r²SCAN+rVV10 run on P4/mmm Sr2Nb5O9(001) on Pbcn Rh2S3(100) (remark: this method failed a lab check: work of separation) finished: ideal work of separation = 1.74 J m⁻²
r²SCAN+rVV10 run on film of hexagonal Ti₃Al(101̄0) on cubic NbC(100) finished: ideal work of separation = 3.32 J m⁻², shortest interatomic distance across the interface = 2.07 Å, work function difference (Ti₃Al minus NbC) = -0.13 eV
r²SCAN+rVV10 run on P63/mcm Hf5Al3N(10-10) on P21/c Ca3WO6(010) (remark: this method failed a lab check: work of separation) finished: ideal work of separation = 2.14 J m⁻²
r²SCAN+rVV10 run on film of cubic TiW(100) [bcc (100)] on orthorhombic Co₂Si(100) finished: ideal work of separation = 5.84 J m⁻², shortest interatomic distance across the interface = 2.23 Å, work function difference (TiW minus Co₂Si) = -0.26 eV